Calculated properties

Crystal; System; Theory; Remark; Result
formation of MoO₂Cl₂* and H* from MoO(OH)Cl₂* on the Mo/N-terminated β-Mo₂N(001) slab; -; r²SCAN+rVV10//rev-vdW-DF2; this method puts whole depositions too far uphill; reaction energy (each species adsorbed separately) -0.59 eV
bond scission of adsorbed SiH₂Br₂ that gives SiH₂Br* and Br* on tungsten (110); -; optB88-vdW//rev-vdW-DF2; not checked against measurements; reaction energy (each species adsorbed separately) -0.98 eV
the reaction AlBr2Cl* → AlBrCl* + Br* on Al/Sc-terminated Al3Sc(111); -; rev-vdW-DF2; this method puts whole depositions too far uphill; reaction energy (each species adsorbed separately) -0.21 eV
a-InGaZnO₄; reaction Zn-O + H2O → Zn-OH + H-O of one molecule with one Zn-O bond, minimum over the sampled bonds of this type; r²SCAN on r²SCAN+rVV10 geometries; "the same calculation in r2SCAN+rVV10 missed its lab check on reaction energies; a learned potential made the glass; the search is unsure in glasses with a metal; includes a lasting rearrangement of the glass"; reaction energy (from the free gas and the empty glass, negative if favourable) -0.38 eV
amorphous organosilicate dielectric (SiCOH) averaging 0.67 methyl groups per silicon atom (simulated as Si₂₇C₁₈O₄₅H₅₄); reaction Si-O + HBr → Si-Br + H-O of one molecule with one Si-O bond, scission of one 1.63 Å bond chosen for its low-lying transition state, with 3 O and 1 C around the attacked silicon and 2 Si subtending 140° at the leaving oxygen; r²SCAN on r²SCAN+rVV10 geometries; "the same calculation in r2SCAN+rVV10 missed its lab check on reaction energies; the glass is a bond-switching model"; reaction energy (from the free gas and the empty glass, negative if favourable) 0.10 eV
bond scission of adsorbed CH₃N that gives CH₃* and N* on ruthenium (0001); -; optB88-vdW//rev-vdW-DF2; not checked against measurements; reaction energy (each species adsorbed separately) -0.13 eV
amorphous Al2O3 with 7.2 OH per nm²; "reaction [C8H17S]* + Mo(CO)6 → [C8H17S]Mo(CO)5* + CO at a full inhibitor layer of 1-octanethiol (bound by OctSH + OH* → C8H17S* + H2O; 4.5 per nm²), 1.11 nm² cell"; optB88-vdW//r²SCAN+rVV10; "not checked against measurements; one patch of a glass that a learned potential made; the slab has a lower form"; reaction energy (from the separated reactants to the adsorbed products) 2.06 eV
amorphous HfO2 with 6.7 OH per nm²; reaction O-H* + MoO2Cl2 → O-MoOCl2(OH)*, 1.19 nm² cell; optB88-vdW//r²SCAN+rVV10; "not checked against measurements; one patch of a glass that a learned potential made"; reaction energy (from the separated reactants to the adsorbed products) -1.44 eV